DFT results

crystal; space group; case; method; remark; result
W2MoS5Te; P3m1, trigonal; neutral Mo-site vacancy (V_Mo), 36-atom host supercell; r2SCAN+D3(BJ); -; "average outward displacement of the defect's nearest neighbors 0.024 Å; largest atomic shift in the host crystal 0.067 Å"
BaAu2Ga2; P4/nmm, tetragonal; neutral Ba-site vacancy (V_Ba), 40-atom host supercell; r2SCAN; -; "average outward displacement of the defect's nearest neighbors -0.068 Å; largest atomic shift in the host crystal 0.197 Å"
Nb7Rh; R-3m; neutral Rh vacancy, 32-atom cell; r2SCAN; -; "average outward displacement of the defect's nearest neighbors -0.016 Å; largest atomic shift in the host crystal 0.131 Å"
ZnMn3O7; R-3; neutral O vacancy (next to 3 Mn), 44-atom cell; r2SCAN; not the ground state; "average outward displacement of the defect's nearest neighbors 0.089 Å; largest atomic shift in the host crystal 0.212 Å"
RuNi2Al3; P-3m1, trigonal; neutral Ni-site vacancy (V_Ni), 36-atom host supercell; r2SCAN; -; "average outward displacement of the defect's nearest neighbors -0.082 Å; largest atomic shift in the host crystal 0.132 Å"
HfNbSeTe3; Pm, monoclinic; neutral Nb on the Te site (Nb_Te) (site 2 of 3), 24-atom host supercell; r2SCAN+D3(BJ); -; "average outward displacement of the defect's nearest neighbors -0.132 Å; largest atomic shift in the host crystal 0.408 Å"
Y2Ni4CuP3; P-4m2; neutral P vacancy (5-fold site), 40-atom cell; r2SCAN; -; "average outward displacement of the defect's nearest neighbors -0.383 Å; largest atomic shift in the host crystal 1.671 Å"
CrAuSe4; P2/m, monoclinic; neutral Se-site vacancy (V_Se) (next to 2 Cr and 1 Se), 24-atom host supercell; r2SCAN; -; "average outward displacement of the defect's nearest neighbors 0.004 Å; largest atomic shift in the host crystal 0.423 Å"
In3GaAl3P7; Imm2, orthorhombic; neutral In on the Al site (In_Al) (site 1 of 3), 28-atom host supercell; r2SCAN; -; "average outward displacement of the defect's nearest neighbors 0.136 Å; largest atomic shift in the host crystal 0.142 Å"
YbRu2Si2; I4/mmm, tetragonal; neutral Ru-site vacancy (V_Ru), 25-atom host supercell; r2SCAN; -; "average outward displacement of the defect's nearest neighbors -0.023 Å; largest atomic shift in the host crystal 0.052 Å"
BeCu2Cl4; I-42m, tetragonal; neutral Cu-site vacancy (V_Cu), 35-atom host supercell; r2SCAN; -; "average outward displacement of the defect's nearest neighbors -0.018 Å; largest atomic shift in the host crystal 0.103 Å"
MgHfPt2Bi2; Fdd2, orthorhombic; neutral Pt on the Mg site (Pt_Mg), 24-atom host supercell; r2SCAN; doubtful: the result may have an error that comes from the set-up or the analysis; average outward displacement of the defect's nearest neighbors -0.012 Å
V2MoFe; P4/mmm, tetragonal; neutral vanadium-site vacancy (v_V), 32-atom host supercell; r2SCAN; -; "average outward displacement of the defect's nearest neighbors 0.006 Å; largest atomic shift in the host crystal 0.069 Å"
Ni6In2N; P4/mmm, tetragonal; neutral Ni-site vacancy (V_Ni) (12-fold site), 36-atom host supercell; r2SCAN; -; "average outward displacement of the defect's nearest neighbors -0.002 Å; largest atomic shift in the host crystal 0.169 Å"
PtPdNi2Si2; P4mm, tetragonal; neutral Si on the Pt site (Si_Pt), 24-atom host supercell; r2SCAN; -; "average outward displacement of the defect's nearest neighbors 0.028 Å; largest atomic shift in the host crystal 0.362 Å"
NbNi2; P6_3/mmc, hexagonal; neutral Ni-site vacancy (V_Ni) (site 2 of 2), 36-atom host supercell; r2SCAN; -; "average outward displacement of the defect's nearest neighbors -0.104 Å; largest atomic shift in the host crystal 0.165 Å"
CsLiTlBi; R3m, rhombohedral; neutral Tl-site vacancy (V_Tl), 32-atom host supercell; r2SCAN; -; "average outward displacement of the defect's nearest neighbors -0.077 Å; largest atomic shift in the host crystal 0.189 Å"
ZnInF5; C2/c; neutral F vacancy (site 3 of 3), 28-atom cell; r2SCAN; -; "average outward displacement of the defect's nearest neighbors 0.060 Å; largest atomic shift in the host crystal 0.230 Å"
MnAu5Cu2; Pbam; neutral Au-on-Cu antisite, 32-atom cell; r2SCAN; -; "average outward displacement of the defect's nearest neighbors 0.051 Å; largest atomic shift in the host crystal 0.130 Å"
calcium carbonate-IIIb; -; neutral O-site vacancy (V_O) (site 4 of 6), 40-atom host supercell; r2SCAN; -; "average outward displacement of the defect's nearest neighbors -0.227 Å; largest atomic shift in the host crystal 0.229 Å"
IrCo14Ni; P4/mmm, tetragonal; neutral Ir on the Co site (Ir_Co) (site 2 of 5), 32-atom host supercell; PBEsol; -; "average outward displacement of the defect's nearest neighbors 0.042 Å; largest atomic shift in the host crystal 0.042 Å"
NiAlS2; I-42d, tetragonal; neutral Al on the Ni site (Al_Ni), 32-atom host supercell; r2SCAN; -; "average outward displacement of the defect's nearest neighbors 0.034 Å; largest atomic shift in the host crystal 0.120 Å"
TiPd12Sn3; P4/mmm, tetragonal; neutral Sn on the Pd site (Sn_Pd) (site 5 of 5), 32-atom host supercell; r2SCAN; -; "average outward displacement of the defect's nearest neighbors 0.048 Å; largest atomic shift in the host crystal 0.248 Å"
Zr2Pd9Ge; P4/mmm, tetragonal; neutral Ge on the Pd site (Ge_Pd) (site 2 of 4), 24-atom host supercell; r2SCAN; -; "average outward displacement of the defect's nearest neighbors 0.014 Å; largest atomic shift in the host crystal 0.083 Å"